DFT results

When Zr2NBr2 (P-3m1) is calculated with rev-vdW-DF2, the magnetic moment is 0.00 Bohr magnetons per atom.